gas-phase reaction AlH(CH3)2 + HBr → Al(CH3)2Br + H2 / ωB97X-D3(BJ) / distance between the Al and H atoms of the reacting bond in the first reactant: 1.59 angstrom / Mayer bond order (MBO) of the reactive Al–H bond in the first reactant: 0.94 / q_Hirshfeld(Al) in the first reactant: 0.55 e / length of the reacting H–Br bond in the second reactant: 1.42 angstrom / H–Br Mayer bond order in the second reactant (reacting bond): 0.99
reactant complex of the gas-phase ligand exchange SiH2(CH3)(N(CH3)2) + Al(CH3)3 → SiH(CH3)2(N(CH3)2) + AlH(CH3)2, singlet state / ωB97X-D3(BJ) / d(Al–H) for the bond formed by the reaction: 3.58 angstrom / Mayer bond order for the aluminum–hydrogen bond established in the course of the reaction: 0.00